Calculated properties

With hybrid DFT (HSE06), we obtain for KTlAu₂I₄ in I222 (-2.4% biaxial strain in the (010) plane) a longest Tl bond length in the first coordination shell of 4.460 Å and a lattice strain perpendicular to the (010) planes of 2.245 %.
Calculations on TlC₄O₂F₂ in P-1 (-0.75% uniaxial strain along [010]) with DFT (r2SCAN) yield a longest Tl bond length in the first coordination shell of 3.317 Å and a mean lateral strain ε_lat of 0.259 %.